Computed values

At the r2SCAN molecular dynamics level, the recoil ejection of HfCl from the surface of aminated monoclinic HfO2(001), with 3.8 bridging NH2 and 3.8 bridging OH per nm², then modified (added HCl: 1.9 per nm²) (kick along the outward normal to the group HfCl as a whole with ligands that it shared with its neighbours, which has 6 Hf-O and 1 Cl-Hf bonds to the surface and whose Hf lies 3.18 Å below the highest atom, 1.06 nm² cell at 0 K, one trajectory after a recoil of 25.11 eV) (remark: may be off, as the trajectory didn't conserve energy well) shows a HfCl(OH)3 desorption angle, measured from the normal as it comes clear of 28 deg, a lateral kinetic energy of HfCl(OH)3 as it clears the surface of 0.26 eV, a rotation-vibration kinetic energy of the HfCl(OH)3 fragment as it breaks free of the surface of 2.00 eV, a substrate kinetic energy as HfCl(OH)3 escapes from the surface of 6.06 eV and a Δr_max of the slab atoms as the ejected HfCl(OH)3 comes clear of 3.40 Å.